Computed values

With PBE+D3(BJ), we obtain for YTaBr₇Cl (No. 1) (-2.4% equibiaxial strain in (100)) (remark: doubtful) a reciprocal of the direction-averaged inverse hole effective mass of 2.244 mₑ.
Calculations on B3N2P (Cm) (+1.2% uniaxial strain along [010]) with GFN1-xTB (tight binding) yield a reciprocal of the direction-averaged inverse hole effective mass of 0.600 mₑ, a strain energy per atom of 1.923 meV/atom and a σ_uniaxial (tensile > 0) of 6.466 GPa.
Calculations on TiHf2O6 (C222) with DFT-PBEsol (remark: doubtful) yield a reciprocal of the direction-averaged inverse hole effective mass of 1.872 mₑ.
Calculations on ordered Ba₀.₅Sr₀.₅TiO₃ (No. 123) with DFT (LDA) (remark: doubtful) yield a reciprocal of the direction-averaged inverse hole effective mass of 1.100 mₑ.